First-principles data

According to r2SCAN+rVV10, initially bare α-MoO3(010), after adsorbing 10.8 HCl per nm² (1.29 nm² cell) (remark: a rebuilt layer, which a real surface needn't reach; the slab may be too thin) has a Q_Bader (mean, before modification) of surface Mo that ends up bonded to 1 added Cl of 2.80 e, a ⟨q_Bader⟩ after modification, surface Mo coordinated by 1 added Cl of 2.73 e, a mean Mo–O back-bond length before modification, for back bonds that stay intact, surface Mo bonded to 1 of the added Cl of 1.952 angstrom and a mean bond distance from surface Mo carrying 1 added Cl to its back-bonded O neighbors, intact bonds, after modification of 1.900 angstrom.